Calculated properties

Crystal, Space group, Case, Functional, Remark, Volume [Å³ per atom]
Zn3MgTe4, "P-43m, #215", (110) in-plane biaxial strain of +1.5%, MACE-MPA-0+D3(BJ) (machine-learned potential), -, 30.3
Ta2PtAl3, R-3m, -, r²SCAN+SOC, -, 15.4
Sr4Bi2O, I4/mmm, -, r²SCAN+rVV10, -, 31.2
WAsO4, "Amm2, #38", -, r2SCAN, doubtful: two programs disagree under PBEsol, 15.7
AlB2P3, "P3m1, #156", +1.5% uniaxial strain parallel to [0001], PBEsol, -, 14.3
Mg2ZnIn, Cmmm, -, r2SCAN, -, 20.2
ZrW, Fd-3m, -, r²SCAN+SOC, -, 18.4
InAl3P2As2, "Pmm2, #25", -, PET-OMAD-S (machine-learned potential), -, 22.8